Simulation summary

Within r2SCAN meta-GGA, monoclinic C6 Hf5 Nb4 in C2/m is found to have a shear modulus G of 127 GPa and a tensile modulus of 318 GPa.
rhombohedral B32 F1 Li8 Ti12 in R3m was studied in r2SCAN meta-GGA, where its ΔE_f equals -0.9 eV atom⁻¹.